Calculated properties

At the r2SCAN level, Pt5HgP (space group P4/mmm) shows a mean atomic volume of 15.9 Å³/atom.